Simulation summary

When the removal of one surface atom as H2O(g) on initially clean bixbyite In2O3(111) after adsorption of 3.4 HBr/nm² (1.78 nm² cell) is calculated with RPBE//r2SCAN+rVV10 (remark: not checked against measurements; an upper bound), the removal energy (at the easiest site found, with any ligands taken from the surface) is 0.33 eV.

When the reaction CH3S* + H2 → MeSH + H* at a full inhibitor layer of methanethiol (bound by MeSH → CH3S* + ½ H2; 6.1 per nm²) on bare Cu(111) slab (1.48 nm² cell) is calculated with RPBE//r2SCAN+rVV10 (remark: r2SCAN+rVV10 missed its lab check on layers' densities and losses; a higher saddle may lie on the way), the activation barrier (from the adsorbed state) is 1.20 eV and the transition-state energy (relative to the separated reactants) is 1.25 eV.